[ωB97M-V/C-PCM//B3LYP-D4 with no outer waters and a literature proton hydration energy] ionization equilibrium [ZnCl3(H2O)]⁻ ⇌ H⁺ + [ZnCl3(OH)]²⁻ in water (remark: the same calculation in ωB97M-V/SMD missed its lab check): negative base-10 logarithm of the acid dissociation constant at 25 °C = 10.8
[CCSD(T)//ωB97X-D3(BJ)] dissociative ionization of gaseous WO2H2 into W(O)H2 + O⁺ + 2 e⁻ by electron impact (remark: not checked against measurements; a large triples correction): thermodynamic energy threshold E_thr at 0 K = 21.03 eV
[HSE] Pb on S's site in free-standing monolayer 2H-WS2 (remark: such values missed their lab check): (0/-) acceptor level above the valence band = 1.73 eV, (0/-) acceptor level below the conduction band = 0.63 eV, ε(0/-1) vs. vacuum = -4.38 eV, (-/2-) double acceptor level above the valence band = 2.77 eV, (-/2-) double acceptor level below the conduction band = -0.41 eV, ε(-1/-2) vs. vacuum = -3.34 eV
[ωB97M-V//ωB97X-D3(BJ)] gaseous CH2FCF3, name: 1,1,1,2-tetrafluoroethane: energy of the relaxed cation relative to the cation at the neutral geometry = -1.33 eV